DFT results

* Sn$_3$NO$_4$F$_3$ (space group No. 146): r²SCAN electron effective mass m* 1.95 m_0
* magnesium sesquicarbide (space group No. 58): PBEsol+D3(BJ) electron effective mass m* 0.44 m_0